## Ta3Fe in P4/mmm
r2SCAN results
Ta 5d orbital occupancy per atom: 4.0
Ta 5d-band center vs. EF (occupied states): -2.22 eV
Fe 3d orbital occupancy per atom: 6.8
Fe 3d-band center vs. EF (occupied states): -2.16 eV

## C20H24Cl6Sn2 in P-1
r²SCAN+rVV10 results
Sn 5s orbital occupancy per atom: 1.1
centre of gravity of the occupied Sn 5s states with respect to the top of the valence band: -8.87 eV
Sn 5p orbital occupancy per atom: 1.7
C 2p orbital occupancy per atom: 3.2
H 1s orbital occupancy per atom: 0.7
centre of gravity of the occupied H 1s states with respect to the top of the valence band: -5.49 eV

## Y2NiIn3 in Pmm2
r2SCAN results
In 5p orbital occupancy per atom: 2.3
In 5p-band center vs. EF (occupied states): -2.65 eV

## LuPd2Si in Pnma
r2SCAN results
Lu 5d orbital occupancy per atom: 2.0
Lu 5d-band center vs. EF (occupied states): -3.09 eV
Lu 4f orbital occupancy per atom: 14
Lu 4f-band center vs. EF (occupied states): -5.14 eV
Pd 4d orbital occupancy per atom: 9.2
Pd 4d-band center vs. EF (occupied states): -3.83 eV

## HfZrPd4Al2 in P-6m2
r2SCAN results
Al 3p orbital occupancy per atom: 2.3
Al 3p-band center vs. EF (occupied states): -2.97 eV

## SrAg3Sn in Cm
r2SCAN results
Ag 4d orbital occupancy per atom: 9.9
Ag 4d-band center vs. EF (occupied states): -4.96 eV
Sn 5s orbital occupancy per atom: 1.6
Sn 5s-band center vs. EF (occupied states): -7.51 eV
Sn 5p orbital occupancy per atom: 3.6
Sn 5p-band center vs. EF (occupied states): -2.38 eV

## AgAuSn3 in C2/c
r2SCAN results
Ag 4d orbital occupancy per atom: 9.8
Ag 4d-band center vs. EF (occupied states): -5.23 eV
Au 5d orbital occupancy per atom: 9.6
Au 5d-band center vs. EF (occupied states): -5.24 eV
Sn 5s orbital occupancy per atom: 1.6
Sn 5s-band center vs. EF (occupied states): -7.02 eV

## Hf4MnCuP2 in Pm
r2SCAN results
P 3p orbital occupancy per atom: 3.8
P 3p-band center vs. EF (occupied states): -4.64 eV

## Ti5Mn4 in P-3m1
r2SCAN results
Ti 3d orbital occupancy per atom: 3.0
Ti 3d-band center vs. EF (occupied states): -1.68 eV
Mn 3d orbital occupancy per atom: 5.8
Mn 3d-band center vs. EF (occupied states): -2.19 eV

## Rb4HCl2F in P2/m
r²SCAN+rVV10 results
Rb 4p orbital occupancy per atom: 6.0
centre of gravity of the occupied Rb 4p states with respect to the top of the valence band: -10.08 eV
H 1s orbital occupancy per atom: 1.6
centre of gravity of the occupied H 1s states with respect to the top of the valence band: -0.15 eV
Cl 3p orbital occupancy per atom: 5.8
centre of gravity of the occupied Cl 3p states with respect to the top of the valence band: -2.22 eV

## K2FeIrO6 in Fm-3m
r²SCAN+U results
O 2p orbital occupancy per atom: 4.9
O 2p-band center vs. EF (occupied states): -2.97 eV

## InNb2S4 in Imm2
r2SCAN results
In 5s orbital occupancy per atom: 1.7
In 5s-band center vs. EF (occupied states): -3.40 eV
In 5p orbital occupancy per atom: 1.1
Nb 4d orbital occupancy per atom: 4.1
S 3p orbital occupancy per atom: 4.4
S 3p-band center vs. EF (occupied states): -3.48 eV

## Hf2Co12Si7 in P-6
r2SCAN results
Hf 5d orbital occupancy per atom: 3.1
Hf 5d-band center vs. EF (occupied states): -2.95 eV
Co 3d orbital occupancy per atom: 8.0
Co 3d-band center vs. EF (occupied states): -2.03 eV
Si 3p orbital occupancy per atom: 3.0
Si 3p-band center vs. EF (occupied states): -4.21 eV

## Cu3Au8Zn2 in Cmmm
r2SCAN results
Cu 3d orbital occupancy per atom: 9.8
Cu 3d-band center vs. EF (occupied states): -2.45 eV
Au 5d orbital occupancy per atom: 9.8
Au 5d-band center vs. EF (occupied states): -4.74 eV
Zn 3d orbital occupancy per atom: 10
Zn 3d-band center vs. EF (occupied states): -7.67 eV

## Ti4Ga5Al in P4/m
r2SCAN results
Ti 3d orbital occupancy per atom: 3.0
Ti 3d-band center vs. EF (occupied states): -1.58 eV
Ga 4s orbital occupancy per atom: 1.1
Ga 4s-band center vs. EF (occupied states): -6.95 eV
Ga 4p orbital occupancy per atom: 2.3
Ga 4p-band center vs. EF (occupied states): -3.51 eV

## VMo5Al2 in P-4m2
r2SCAN results
V 3d orbital occupancy per atom: 3.9
V 3d-band center vs. EF (occupied states): -1.69 eV
Mo 4d orbital occupancy per atom: 5.3
Mo 4d-band center vs. EF (occupied states): -2.48 eV
Al 3p orbital occupancy per atom: 2.2
Al 3p-band center vs. EF (occupied states): -3.02 eV

## KCdIn6 in P4/mmm
r2SCAN results
In 5p orbital occupancy per atom: 2.1
In 5p-band center vs. EF (occupied states): -2.86 eV

## KB21H18 in C2
r2SCAN results
K 3p orbital occupancy per atom: 6.0
centre of gravity of the occupied K 3p states with respect to the top of the valence band: -11.99 eV
B 2p orbital occupancy per atom: 2.4
centre of gravity of the occupied B 2p states with respect to the top of the valence band: -3.06 eV
H 1s orbital occupancy per atom: 0.9
centre of gravity of the occupied H 1s states with respect to the top of the valence band: -2.48 eV

## C13H18N4S in P-1
r²SCAN+rVV10 results
C 2p orbital occupancy per atom: 2.8
centre of gravity of the occupied C 2p states with respect to the top of the valence band: -4.69 eV
H 1s orbital occupancy per atom: 0.6
centre of gravity of the occupied H 1s states with respect to the top of the valence band: -4.93 eV
N 2p orbital occupancy per atom: 2.8
centre of gravity of the occupied N 2p states with respect to the top of the valence band: -5.28 eV

## La2MgPt2Al3 in Cm
r2SCAN results
La 5d orbital occupancy per atom: 2.2
La 5d-band center vs. EF (occupied states): -2.14 eV
La 4f orbital occupancy per atom: 0.2
La 4f-band center vs. EF (occupied states): -1.76 eV
Pt 5d orbital occupancy per atom: 9.0
Pt 5d-band center vs. EF (occupied states): -3.90 eV

## Ti6TaAl5 in Cmmm
r2SCAN results
Ti 3d orbital occupancy per atom: 3.0
Ti 3d-band center vs. EF (occupied states): -1.72 eV
Ta 5d orbital occupancy per atom: 4.2
Ta 5d-band center vs. EF (occupied states): -1.73 eV
Al 3p orbital occupancy per atom: 2.4
Al 3p-band center vs. EF (occupied states): -3.01 eV

## CaFe2CmO6 in P-1
r²SCAN+U results
O 2p orbital occupancy per atom: 5.1
centre of gravity of the occupied O 2p states with respect to the top of the valence band: -2.99 eV

## Dy2ZrS5 in Pnma
r2SCAN results
Dy 5d orbital occupancy per atom: 1.8
Zr 4d orbital occupancy per atom: 2.6
S 3p orbital occupancy per atom: 4.7
centre of gravity of the occupied S 3p states with respect to the top of the valence band: -2.56 eV

## Sc5Sn2Sb in I4/mcm
r2SCAN results
Sc 3d orbital occupancy per atom: 1.9
Sc 3d-band center vs. EF (occupied states): -1.48 eV
Sn 5s orbital occupancy per atom: 1.4
Sn 5s-band center vs. EF (occupied states): -7.81 eV
Sn 5p orbital occupancy per atom: 3.3
Sn 5p-band center vs. EF (occupied states): -2.52 eV